Simulation summary

WSeTe, sheet by LDA (remark: doubtful) => EA 4.09 eV
As4Se4BrClI2, sheet by PBEsol (remark: doubtful: the k-points may have missed a band edge, or a crossing of bands) => EA 4.13 eV
HfZrS4, sheet, uniaxial strain of +1.6% parallel to the shortest primitive vector by LDA => EA 5.50 eV
YSnSbS4, sheet by AM05 (remark: doubtful) => EA 4.67 eV
HfSSe, sheet by HSE06@PBE => EA 4.62 eV
SnI2, sheet by PBE => EA 3.74 eV
Sb2Se2Te, sheet by PBE => EA 4.78 eV
HfTiS6, sheet by PBE (remark: doubtful) => EA 5.18 eV
Ge2SbAlS5, sheet, isotropic in-plane strain of -0.8% by HSE06 (remark: doubtful) => EA 4.10 eV
Hf6S10TeSe, sheet by PBE => EA 5.00 eV
Bi2Te2S, sheet by PBEsol => EA 4.42 eV
Pb2SSe, sheet, isotropic in-plane strain of -0.75% by PBE0@PBE (remark: doubtful) => EA 2.54 eV
SnSiS2Se2, sheet, +2.4% biaxial strain in its plane by HSE06@PBE (remark: doubtful) => EA 5.46 eV
CdPbO2, sheet, isotropic in-plane strain of -2% by rev-vdW-DF2 (remark: doubtful) => EA 2.90 eV
MoTe2, sheet, uniaxial strain of +2.4% parallel to the shortest primitive vector by PBE => EA 3.89 eV
In3GaS4, sheet by PBE (remark: doubtful) => EA 4.67 eV